At the rev-vdW-DF2 level, Te(tBu)2 adsorbed on bare Cu(111) (undissociated, 0.67 molecules/nm²) shows a shortest bond from adsorbate Te to surface Cu of 2.65 Å.